formula; symmetry; theory; lifetime of electrons at 2 eV by G0W0 [fs]; inelastic mean free path of electrons at 2 eV by G0W0 [nm]; inelastic mean free path of electrons at 5 eV by G0W0 [nm]; lifetime of holes at 2 eV by G0W0 [fs]; inelastic mean free path of holes at 2 eV by G0W0 [nm]
Sr₂CoAl₈; P4/mmm; G0W0 from r2SCAN; 8.3; 4.5; 1.5; 4.1; 1.1
Sc2AsS; R-3m; G0W0 from r2SCAN; 2.8; 0.7; 0.6; 17.2; 6.6